At the r2SCAN (VASP, relaxed, arrangements: 3) level, the Si diffusion step along the Si(I)-O-Si(IV) linkage at the Si(110)-SiO₂ boundary strained by -0.1% (structure A, across 28, 150° Si-O-Si angle) shows an energy of formation relative to the atom in the silicon crystal of 2.23 eV and a site energy difference (final site minus initial site) of 1.04 eV.